{"compound": "orthorhombic AuCoSn2", "space_group": "Imm2, orthorhombic", "method": "LDA", "density of states at the Fermi level [states/eV per atom]": 0.524}
{"compound": "trigonal GdMn2Sb2", "space_group": "P-3m1, trigonal", "system": "P = 6 GPa", "method": "r2SCAN", "density of states at the Fermi level [states/eV per atom]": 1.112, "spin polarisation near the Fermi level [%]": -72.74, "largest spin moment on one atom [μB]": 6.876}
{"compound": "Li2TaOsS6", "space_group": "R3", "method": "LDA", "remark": "doubtful: the k-mesh, or the interpolation on it, may be too coarse", "density of states at the Fermi level [states/eV per atom]": 0.747}
{"compound": "cubic O3PbRu", "space_group": "Pm-3m, cubic", "method": "PBEsol", "density of states at the Fermi level [states/eV per atom]": 0.585, "spin polarisation near the Fermi level [%]": -3.37, "shear modulus (Hill average) [GPa]": 68.46, "Young's modulus (Hill average) [GPa]": 183.6, "elastic constant C11 [GPa]": 301.3, "elastic constant C12 [GPa]": 138.1}
{"compound": "hexagonal CoP6Te2", "space_group": "P-62m, hexagonal", "method": "PBEsol", "remark": "doubtful", "density of states at the Fermi level [states/eV per atom]": 0.597}
{"compound": "monoclinic B4FeNi3", "space_group": "Pm, monoclinic", "system": "+3.6% [010]/[001] shear strain", "method": "PBE", "density of states at the Fermi level [states/eV per atom]": 0.410, "spin polarisation near the Fermi level [%]": -11.11, "largest spin moment on one atom [μB]": 0.920}
{"compound": "orthorhombic AgAu7", "space_group": "Pmmm, orthorhombic", "system": "under uniaxial strain of +0.75% in the [001] direction", "method": "PBE", "density of states at the Fermi level [states/eV per atom]": 0.286}
{"compound": "nickel (Ni)", "method": "PBEsol", "density of states at the Fermi level [states/eV per atom]": 1.701, "mean Fermi velocity [10⁵ m/s]": 2.881, "spin polarisation near the Fermi level [%]": -80.75, "shear modulus (Hill average) [GPa]": 107.5, "Young's modulus (Hill average) [GPa]": 278.6, "elastic constant C11 [GPa]": 316.6, "experiment": "shear modulus 80 GPa, Young's modulus 199.5 GPa (fcc), C11 250.8 GPa (single crystal, 298 K)"}
{"compound": "B1 mercury telluride", "method": "MS2", "density of states at the Fermi level [states/eV per atom]": 0.538, "mean Fermi velocity [10⁵ m/s]": 8.765}
{"compound": "4H-copper", "space_group": "P63/mmc, hexagonal", "method": "PBE", "density of states at the Fermi level [states/eV per atom]": 0.295, "mean Fermi velocity [10⁵ m/s]": 9.949}
{"compound": "PdPtGeSi", "space_group": "Pm", "system": "at 2.5 GPa", "method": "PBEsol", "density of states at the Fermi level [states/eV per atom]": 0.252}
{"compound": "cubic C4Hf3Nb", "space_group": "Pm-3m, cubic", "method": "LDA", "remark": "doubtful", "density of states at the Fermi level [states/eV per atom]": 0.199}